First-principles data

crystal & system & functional & remark & result \\
\hline
tetragonal (P42/nmc) phase of Hf$_{0.75}$Zr$_{0.25}$O$_2$ doped with Y on 12.5% of cation sites, with 3.12% of the O sites vacant for charge compensation & stress-free, one quasi-random Hf21Zr7Y4O62 cell & PBEsol & the same calculation in r2SCAN+rVV10 missed its lab check & ⟨ε^S⟩, static relative permittivity 37.3; smallest eigenvalue of the static ε$_r$ tensor at zero strain change 26.4; ε$_2$^S (static, ε$_1$^S ≤ ε$_2$^S ≤ ε$_3$^S, principal values) 38.8; largest eigenvalue of the static dielectric tensor at fixed strain 46.7 \\
amorphous oxide with a metal composition of In:Ga:Zn = 2:3:1 & In atom (bonded to 4 O; to 5 O without the defect; 3.08 Å from the defect) at interstitial H (charge -1; as a hydroxyl; nearest metals Ga at 2.4 Å, Ga at 2.5 Å, In at 2.6 Å, Ga at 2.7 Å and In at 2.9 Å) & LAK on r2SCAN geometries & such values missed their lab check, which had only other elements; a learned potential made the glass; it may ionize in a larger cell; metals trap two of the electrons, and in HSE06 such forms are almost never as stable as charge +1 & quadrupole coupling constant C_Q of ¹¹⁵In -169 MHz \\
Si(CH$_3$)$_2$-O Si-O bond of the ring Si(CH$_3$)$_2$O(SiH$_2$O) (a low-k organosilicate cluster model) cleaved by H$_3$PO$_4$ in water & 3 further explicit waters, etchant at 1 mol/L, associative path & LC-ωPBE-D3(BJ)/SMD//B3LYP-D4 & this method missed its lab check & Gibbs energy change ΔG for forming the prereaction complex from the separated reactants at 25 °C 27.5 kJ mol⁻¹; relative Gibbs energy of TS1 (Si-O formation, 25 °C, separated reactants taken as zero) 32.3 kJ mol⁻¹; free energy of intermediate 1 (adduct) at 25 °C with respect to the separated reactants 27.6 kJ mol⁻¹; second-intermediate free energy referenced to the free reactants (adduct, 25 °C) 46.1 kJ mol⁻¹; ΔG‡ for Si-O bond cleavage via TS3 measured from the separated reactants at 25 °C 51.8 kJ mol⁻¹; relative free energy of the product complex (PC) at 25 °C, with the sum of the isolated reactants set to zero -86.4 kJ mol⁻¹ \\
In-Ga-O in the amorphous phase (In:Ga at. ratio 1:1) & O atom (bonded to 2 In and 1 Ga; 3.72 Å from the defect) at interstitial H (charge -1; as a hydroxyl; nearest metals Ga at 2.3 Å, Ga at 2.6 Å, In at 2.6 Å, In at 2.9 Å and Ga at 3.1 Å) & LAK on r2SCAN geometries & such values missed their lab check; a learned potential made the glass; metals trap two of the electrons, and in HSE06 such forms are almost never as stable as charge +1; includes a lasting rearrangement of the glass & ¹⁷O quadrupolar coupling constant C_Q 4.13 MHz \\
hydroxylated α-cristobalite SiO$_2$(101) (single silanols, 4.9 OH/nm²) & band of the O-H stretch of weakly hydrogen-bonded OH bonded to Si (the higher in wavenumber of 2 such; one mode per cell) at the reacting site after the step O-MoOCl3* + NH3 → O-MoOCl2(NH2)* + HCl (earlier: MoOCl4 binds at O-H and loses Cl as HCl), 1.6 nm² cell & PBEsol & such values missed their lab check in r2SCAN+rVV10; the product may have lower forms & vibrational frequency in the harmonic approximation 3605 cm-1 \\
hydroxylated m-HfO$_2$(001) with 7.6 bridging OH per nm² & reaction O-H* + BCl3 → O-BCl2* + HCl (first ligand exchange), 1.06 nm² cell & r2SCAN+rVV10 & this method missed its lab check on barriers; a higher saddle may lie on the way; a lower path may exist & intrinsic activation energy (adsorbed state to transition state) 1.04 eV; barrier height measured from the separated reactants -1.00 eV; backward barrier from an intermediate 1.68 eV \\
F-terminated amorphous Al$_2$O$_3$ (7.2 F nm⁻²) & O atom (bonded to C) of intact adsorbed CO2, coverage 0.90 per nm² & r2SCAN ΔSCF on r2SCAN+rVV10 geometries & its lab check passed, but had no case like this; one small patch, and a learned potential made the glass; the surface is metastable, as it has a lower form; less sure, as electrons probably drifted into a level that the hole pulls down & O 1s core-level binding energy (CLBE, from the surface's pre-adsorption vacuum level, aligned to one measured peak) 542.37 eV; O 1s binding energy shift relative to the substrate peak 4.65 eV; O 1s final-state shift vs. the substrate line 1.52 eV \\
an extra In atom in amorphous Ru80P20 & relaxed from the largest voids, mean over sites & PBEsol on r2SCAN geometries & the same calculation in r2SCAN missed its lab check; a learned potential made the glass; other atoms move most in some hops; single hops understate the barrier to diffusion & lowest single-hop migration barrier 1.57 eV \\